{"formula": "low-density amorphous structure of InGaZnO4 at 4.75 grams per cubic centimetre", "case": "Ga atom (neighbours O at 1.83, 1.84 and 1.84 Å; H at 1.60 Å; nearest metal Zn at 2.94 Å; 1.6 Å from the defect) at an O vacancy holding one H (charge -1; as H on metal; the missing O was bonded to 1 Ga and 3 Zn; nearest metals Ga at 1.7 Å, Zn at 1.8 Å, Zn at 2.1 Å, Ga at 3.7 Å and In at 3.7 Å)", "xc": "LAK ΔSCF on r2SCAN geometries", "remark": "not checked against measurements; a learned potential made the glass; it may ionize in a larger cell; metals trap two of the electrons, and in HSE06 such forms are almost never as stable as charge +1; without the cell's charged background, about 0.2 eV higher per unit of positive charge", "core-level Ga 2p binding-energy shift (relative to its element's mean in the defect-free film) [eV]": 0.07}